hybrid DFT (HSE06) run on Pd4Au (space group No. 71) finished: density of states within about 0.2 eV of the Fermi level = 0.959 states/eV per atom
DFT (PBEsol) run on Li2GeMoN4 (space group No. 82), ε_biax = +2% in the (001) plane finished: volume = 12 Å³ per atom